At the transition-state theory on HSE06-D3(BJ)//r²SCAN+rVV10 level, the reaction O-H* + Ru(tmm)(CO)3 → O-Ru(CO)3(tmm·H)* (Ru(tmm)(CO)3 = tricarbonyl(trimethylenemethane)ruthenium) on a-SiO2 in the dried state (surface concentration of free OH: 1.4/nm²) with Si sites that are strained and exposed (A = 1.45 nm², P = 10 Pa) (remark: r2SCAN+rVV10 missed its lab check on sticking probabilities; a lower path may exist; one patch of a glass that a learned potential made; the product can fall back, so it assumes a further step that takes 1 s; the saddle covers only part of the step; the saddle may be that of another motion; the slab has a lower form) shows a log10(r_net / s⁻¹) per site at 150 °C, competing reactions neglected of -5.0, a log10(r_net / s⁻¹) per site at 250 °C, competing reactions neglected of -6.7, a log10(r_net / s⁻¹) per site at 350 °C, competing reactions neglected of -7.8 and a log10(r_net / s⁻¹) per site at 450 °C, competing reactions neglected of -8.6. At the transition-state theory on ωB97M-V//r²SCAN+rVV10 level, the reaction Mo(CO)6 → Mo(CO)5* + CO at a full inhibitor layer of acetylacetone (enol) (bound by Hacac + NH2* → C5H7O2* + NH3; 3.4 per nm²) on a-Si3N4 with 4.3 NH2/nm² and 4.3 NH/nm² (A = 1.16 nm², P = 10 Pa) (remark: not checked against measurements; from a constrained structure, not a true saddle; its edge-sharing tetrahedra may be unusually reactive; one patch of a glass that a learned potential made; the final products' energy is unknown; the slab has a lower form; with estimated vibrations) shows a log10(r_net / s⁻¹) per site at 150 °C, competing reactions neglected of -66.5, a log10(r_net / s⁻¹) per site at 250 °C, competing reactions neglected of -53.9 and a log10(r_net / s⁻¹) per site at 350 °C, competing reactions neglected of -45.3. According to transition-state theory on ωB97M-V//r²SCAN+rVV10, the reaction Mo(CO)6 → Mo(CO)5* + CO at a full inhibitor layer of benzenethiol (bound by PhSH + OH* → C6H5S* + H2O; 2.7 per nm²), less one molecule per cell, on amorphous Al2O3 with 7.2 OH per nm² (1.11 nm² cell, gas at 10 Pa) (remark: not checked against measurements; one patch of a glass that a learned potential made; the slab has a lower form; with estimated vibrations) has a log10(r_net / s⁻¹) per site at 150 °C, competing reactions neglected of -10.7, a log10(r_net / s⁻¹) per site at 250 °C, competing reactions neglected of -8.8 and a log10(r_net / s⁻¹) per site at 350 °C, competing reactions neglected of -7.5. At the transition-state theory on rev-vdW-DF2//r²SCAN+rVV10 level, the reaction [CH3S]* + HfCl4 → Cl* + [CH3S]HfCl3 at a full inhibitor layer of methanethiol (bound by MeSH → CH3S* + ½ H2; 6.3 per nm²) on pristine Ru(0001) (A = 1.57 nm², P = 10 Pa) (remark: not checked against measurements; a higher saddle may lie on the way; from a constrained structure, not a true saddle; the separated products may be too high; with estimated vibrations) shows a log10(r_net / s⁻¹) per site at 150 °C, competing reactions neglected of -9.1, a log10(r_net / s⁻¹) per site at 250 °C, competing reactions neglected of -6.4 and a log10(r_net / s⁻¹) per site at 350 °C, competing reactions neglected of -4.5.